[rev-vdW-DF2] AlBr2Cl* on γ-TiAl(110) with Al termination: ΔE_ZPE upon adsorption = 0 eV, Bader charge on the adsorbate (net) = -1.31 e, Δφ on adsorption at 1.37 nm² per adsorbate = 0.46 eV, maximum harmonic vibrational wavenumber of the adsorbate = 321 cm^-1
[r²SCAN] interstitial Na in a-C:H (36 at.% H), +1 charge state, Fermi level at the middle of the gap, averaged over supercells using the most stable site in each (remark: not checked against measurements; the glass is a bond-switching model): dissolution energy relative to bulk Na = 0.08 eV, solution energy referenced to the isolated Na atom = -0.99 eV
[ωB97M-V//ωB97X-D3(BJ)] anion dissociation (AlH2(AsH3)⁻ → AlH(AsH3) + H⁻, gas phase) (remark: not checked against measurements): D(0 K) = 2.40 eV
[RPBE] atomic chlorine on the bare Ru(10-10) surface, adsorbate loading of 1.09 per nm² (remark: the same calculation in r2SCAN+rVV10 missed its lab check): E_slab+ads − E_slab − E_ads,free = -3.53 eV, adsorption energy with respect to 1/2 Cl2(g) = -2.23 eV